Computed values

ScRhGa3(212) surface (space group Pnma) | DFT (r2SCAN) | work function: 4.05 eV
Y3Ru2Ga9(123) surface (space group Immm) | DFT (r2SCAN) | work function: 4.06 eV
Co2ZnSi(102) surface (space group P4/mmm) | DFT (r2SCAN) | work function: 4.78 eV
Mn5Ga3(11-22) surface (space group P6_3/mcm) | DFT (r2SCAN) | work function: 4.28 eV
LiTi3O6 (space group C2/c), (023) surface | DFT (r2SCAN) | work function: 3.14 eV
Rh2In5(31-1) surface (space group C2/m) | r2SCAN+rVV10 | work function: 4.30 eV
Sc2Co3Cu(01-15) surface (space group R-3m) | DFT (r2SCAN) | work function: 3.89 eV
Ta3Be2 (space group P4/mbm), (310) surface | DFT (r2SCAN) | work function: 4.24 eV
Sr3Nb2O7 (space group I4/mmm), (001) surface | DFT (r2SCAN) | work function: 1.84 eV
Cu2BeGeTe4(110) surface (space group I-4) | r2SCAN+rVV10 | work function: 5.20 eV
Mo3Zn2N (space group P4132), (310) surface | DFT (r2SCAN) | work function: 4.46 eV
SrPtIn(112) surface (space group Pnma) | DFT (r2SCAN) | work function: 3.25 eV
B2 TiAl(211) surface | DFT (r2SCAN) | work function: 3.75 eV
CePtZn(101) surface (space group Pnma) | DFT (r2SCAN) | work function: 2.85 eV
La3HgO2(010) surface (space group Immm) | DFT (r2SCAN) | work function: 2.46 eV
LaNb2Ge2(103) surface (space group I4/mmm) | DFT (r2SCAN) | work function: 3.36 eV
CuMn2O6(0001) surface (space group P-31m) | DFT (r2SCAN) | work function: 6.75 eV
Na8Cd(210) surface (space group I4/mmm) | r2SCAN+rVV10 | work function: 2.70 eV
TaRu2(210) surface (space group Pnma) | r2SCAN+rVV10 | work function: 4.72 eV
Ru2B3(10-12) surface (space group P6_3/mmc) | DFT (r2SCAN) | work function: 4.87 eV
MgNi2Sn2(0001) surface (space group P-3m1), nonmagnetic calculation | DFT (r2SCAN) | work function: 4.69 eV
ScPtAl(10-13) surface (space group P6_3/mmc) | DFT (r2SCAN) | work function: 3.58 eV
HfRhSi (space group Pnma), (013) surface | DFT (r2SCAN) | work function: 4.29 eV
LiSn2Te3 (space group P-3m1), (01-11) surface | r2SCAN+rVV10 | work function: 4.71 eV
HgTl6(14-50) surface (space group R-3) | DFT (r2SCAN) | work function: 3.59 eV
Ta6Nb5Rh(123) surface (space group Immm) | DFT (r2SCAN) | work function: 4.59 eV
ScTe5 (space group Cmcm), (021) surface | r2SCAN+D4 | work function: 5.28 eV
LaCu2Sb2(151) surface (space group Cmcm) | r2SCAN+rVV10 | work function: 4.20 eV
Fe3Ni (space group Cmmm), (111) surface | DFT (r2SCAN) | work function: 4.47 eV
Sc3Mo4 (space group R-3m), (10-14) surface | DFT (r2SCAN) | work function: 3.24 eV
NaIn2Ga(012) surface (space group Pnma) | r2SCAN+rVV10 | work function: 3.71 eV
ScSe5(041) surface (space group Cmcm) | r2SCAN+D4 | work function: 5.25 eV